DFT results

| crystal | space group | case | method | mean transverse strain ε_trans [%] |
|---|---|---|---|---|
| ordered Ba0.5Sr1.5Zn | P4mm | -1% uniaxial strain along [001] | r²SCAN | 0.170 |
| YAlN2 | P3m1 | -1.5% uniaxial strain along [1-100] | r²SCAN | 0.477 |
| ordered Cs0.5Rb0.5K2TeH | I4/mmm | -3% uniaxial strain along [110] | r²SCAN | 0.666 |
| TlInSeCl6 | I-4 | -2.4% uniaxial strain along [001] | r²SCAN | 0.887 |